Calculated properties

Formula; Case; Method; Remark; Quadrupole coupling C_Q of ¹⁷O [MHz]; Field-gradient asymmetry η
amorphous InGaZnO₄ generated with a cooling rate of 270 K/ps; "O atom (bonded to 2 In, 1 Ga and 1 Zn; 2.44 Å from the defect) at interstitial H (charge -1; as H on metal; nearest metals Ga at 1.7 Å, Zn at 1.8 Å, Zn at 2.6 Å, In at 3.0 Å and Ga at 3.1 Å)"; r²SCAN; "such values missed their lab check; a learned potential made the glass; usually not the lowest form at this charge"; 1.86; 0.75